Computed values

[r2SCAN+rVV10] Ir₂CsB₂ (I4/mmm), (001) surface plane: work function Φ = 1.57 eV
[PBE] BaSrSi2 (Pmmn), (001) surface: work function Φ = 1.74 eV
[r2SCAN] CaAuPb (Pmmn), (010) surface: work function Φ = 2.70 eV
[r2SCAN+rVV10] RuY₂Na (Fm3̄m), (210) surface plane: work function Φ = 2.73 eV
[r2SCAN] ZnCaSi (P6̄m2), (0001) surface plane: work function Φ = 1.54 eV
[r2SCAN] CrB-type ZrAl (Cmcm), (001) surface: work function Φ = 3.84 eV
[r2SCAN+rVV10] Pt₄LaRb (R3̄m), (0001) surface plane: work function Φ = 2.14 eV
[PBE] AlW (P4/nmm), (001) surface plane: work function Φ = 3.67 eV